Computed values

BaSb2 [C2/m] by PBEsol => minimum nearest-neighbour distance for Ba 3.617 angstrom
BaCO3 (barium carbonate) [C2/m] by PBEsol => minimum nearest-neighbour distance for Ba 2.630 angstrom
BaO2 (barium dioxide) [Pnma] by r2SCAN (remark: doubtful) => minimum nearest-neighbour distance for Ba 2.505 angstrom